{"formula": "gaseous Ti(OEt)3⁻", "case": "singlet, anion of: triethoxotitanium", "xc": "ωB97X-D3(BJ)", "shortest Ti–O bond length (central atom to ligand) [Å]": 1.841, "max. central atom-ligand distance d(Ti-O) [Å]": 1.869, "smallest ∠(O–Ti–O) [deg]": 118, "largest O–Ti–O bond angle [deg]": 122}
{"formula": "gaseous TiO(OH)2⁻", "case": "doublet, anion of: dihydroxooxotitanium", "xc": "ωB97X-D3(BJ)", "shortest Ti–O bond length (central atom to ligand) [Å]": 1.668, "max. central atom-ligand distance d(Ti-O) [Å]": 1.930, "smallest ∠(O–Ti–O) [deg]": 119, "largest O–Ti–O bond angle [deg]": 121}
{"formula": "gaseous TiO(OH)", "case": "name: hydroxooxotitanium", "xc": "ωB97X-D3(BJ)", "shortest Ti–O bond length (central atom to ligand) [Å]": 1.627, "max. central atom-ligand distance d(Ti-O) [Å]": 1.878, "bond angle ∠(O–Ti–O) [deg]": 136}
{"formula": "gaseous Ti(OMe)3(SMe)", "case": "name: (methanethiolato)trimethoxotitanium", "xc": "ωB97X-D3(BJ)", "shortest Ti–O bond length (central atom to ligand) [Å]": 1.773, "max. central atom-ligand distance d(Ti-O) [Å]": 1.785, "titanium–sulfur distance [Å]": 2.298, "smallest ∠(O–Ti–O) [deg]": 108, "largest O–Ti–O bond angle [deg]": 114, "smallest ∠(O–Ti–S) [deg]": 106}
{"formula": "BaTiO3 (barium titanate)", "sg": "No. 99", "case": "tetragonal perovskite structure, in shear on (001) along [010], other stresses relaxed", "xc": "r2SCAN", "remark": "in r2SCAN the structure is unstable, or nearly so, even before it's strained", "smallest titanium–oxygen separation at maximum stress between atoms that were neighbours at zero strain [Å]": 1.78, "maximum Ti–O bond length at peak stress (bonds as defined in the unstrained crystal) [Å]": 2.18, "smallest barium–oxygen separation at maximum stress between atoms that were neighbours at zero strain [Å]": 2.71, "maximum Ba–O bond length at peak stress (bonds as defined in the unstrained crystal) [Å]": 2.92}